First-principles data

At the r²SCAN level, an O atom (bonded to 1 In, 1 Ga and 1 Zn; 3.87 Å from the defect) at interstitial H (charge -1; as a hydroxyl; nearest metals In at 2.5 Å, Zn at 2.6 Å, In at 2.8 Å, Zn at 2.8 Å and Zn at 2.8 Å) in InGaZnO4 in a low-density amorphous state at 4.75 g/cm³ (remark: such values missed their lab check; a learned potential made the glass; metals trap two of the electrons, and in HSE06 such forms are almost never as stable as charge +1; includes a lasting rearrangement of the glass) shows a C_Q (e²qQ/h) of ¹⁷O of 4.70 MHz and a ηQ of 0.29.